Computed values

NaCl-type cadmium selenide, cadmium-site nickel (NiCd), 1 out of 16
functional: DFT-r2SCAN
remark: doubtful
substitution energy: 1.51 eV

rock-salt tantalum monocarbide
functional: rev-vdW-DF2
N(E) within ~0.2 eV of EF: 0.312 states/eV per atom
mean Fermi speed: 9.606 10⁵ m/s

(10-10)-oriented hexagonal CaPtSn surface [No. 189], thickness t = 19.1 Å
functional: DFT-PBEsol
surface energy per unit area: 1.04 J/m^2

MnAl [Pm-3m], V substituting for Mn, 1 in 16
functional: DFT-r2SCAN
N(E) within ~0.4 eV of EF: 0.505 states/eV per atom
spin polarisation of the electronic states near the Fermi level: -36.29 %
total spin magnetic moment of the cell: 51.38 μ_B
largest local magnetic moment (spin contribution): 3.476 μ_B

CuSbTe [Pnma], Zn substituting for Cu, 1 in 8
functional: BEEF-vdW
calculated E_LUMO − E_HOMO: 0.000 eV

hexagonal plutonium trichloride (PuCl3) [No. 176], (0001) surface, thickness t = 6.2 Å
functional: LDA+U
remark: doubtful
work function φ: 5.62 eV

trigonal BaMgZn2Ga2 [No. 164], zinc-site aluminum (AlZn), 1 out of 18
functional: DFT-HSE06
N(E) within ~0.4 eV of EF: 0.385 states/eV per atom

Cu7Si [Fm-3m], As substituting for Si, 1 in 4
functional: DFT-r2SCAN
N(E) within ~0.4 eV of EF: 0.263 states/eV per atom